Calculated properties

Zn<sub>5</sub>CdSe<sub>6</sub> (P3m1) by DFT (r2SCAN) → formation energy per atom -0.81 eV per atom
Pt4Pd6LiZn (I4/mmm) by MACE-MPA-0 (machine-learned potential) → formation energy per atom -0.21 eV per atom
SnCaAg<sub>2</sub>Cl<sub>6</sub> (R3) by hybrid DFT (HSE06) → formation energy per atom -1.31 eV per atom
Cs2Ag3H5 (C2/m) by DFT (r2SCAN) → formation energy per atom 0.01 eV per atom